Compound  Symmetry  System  Method  Remark  r²SCAN adsorption energy of NH3 [eV]
NiPtGeSi  Pmn2_1  slab: large  r2SCAN meta-GGA  −1.16 eV and −1.17 eV on other faces  -0.81
CaCu3Pt2Ru2O12(1 0 0) surface  Pmmn  slab: large  r2SCAN meta-GGA  -  -1.66
Ni9Au2O13(0 0 1) surface  Cm  slab: large  r2SCAN meta-GGA  -  -2.09
Na2ZnSiO4  Pc  (010) surface  r2SCAN meta-GGA  -  -0.85